## short-circuited RhAl(001)/wz-Al0.67Sc0.33N(0001)/RhAl(001) heterostructure with each electrode terminated by its Al plane, 8 cation planes thick, ordered alloy with zigzag chains of the rarer cation, CsCl-type RhAl strained to fit the film, abrupt single-domain model, at the interface that the polarization points away from
r²SCAN+rVV10 results
remark: not checked against measurements; the electrode is strained by up to 5.3%
Al(film)–Al(electrode) contacts per unit interface area: 4.8 per nm²
d_min(film Al–electrode Al): 2.83 Å
average length of contacts between film Al and electrode Al atoms: 2.84 Å